Calculated properties

DFT (PBEsol) run on SrMgAl3Si (space group P3m1) (remark: doubtful) finished: energy of mixing from SrMgSi4 and SrMgAl4 in the P6/mmm structure = -42.54 meV/atom